{"compound": "Bi12O17(CO3)", "space_group": "R3", "system": "(21-31) surface", "method": "r²SCAN", "surface energy γ [J/m2]": 0.52}
{"compound": "(1 1 0)-oriented Zn2AsBr surface", "space_group": "I-42d", "method": "r2SCAN+rVV10", "surface energy γ [J/m2]": 0.48}